DFT results

[rev-vdW-DF2] α-cristobalite SiO₂(101) surface with 4.9 single silanol groups per nm², band of the wag of OH2 bonded to La (mixed with the rock of OH2 bonded to La; one mode per cell) at the reacting site before the step La-O-H* + HfCl4 → La-O-HfCl3* + HCl (earlier: LaCp3 binds at O-H and loses Cp as CpH, then H2O replaces the grafted group's Cp with OH, releasing CpH (twice)), 1.6 nm² per periodic cell (remark: not checked against measurements; other bonds also changed, which the equation doesn't show; less sure, as it couples to atoms that were held): infrared intensity (per cell, field normal to the surface) = 8.8 km/mol